compound, case, functional, remark, Rh-Rh bond length (min) [Å], longest Rh-Rh bond distance [Å], rhodium–silicon bond distance to the adsorbate [Å]
bare Rh(111), "surface Rh atom (bonded to 9 Rh, and to Si of the adsorbate; 0.1 Å above the adsorbate-free surface's top heavy atom; one of 2 alike) beside reacted SiH2I2 (split into SiH (on Rh), H (on Rh) and 2 × I (on Rh)), coverage 1.01 per nm²", r²SCAN+rVV10, other products may be lower, 2.66, 2.78, 2.29